Computed values

Compound  Functional  Remark  Result
HfNCl/GaSe van der Waals heterostructure  r2SCAN+rVV10 with HSE06 band edges  this method failed a lab check: barrier for holes  valence band offset of GaSe with respect to HfNCl 1.14 eV
WTeS/MoSSe van der Waals heterostructure  r2SCAN+rVV10 with HSE06 band edges  this method failed a lab check: barrier for holes  valence band offset of MoSSe with respect to WTeS 0.424 eV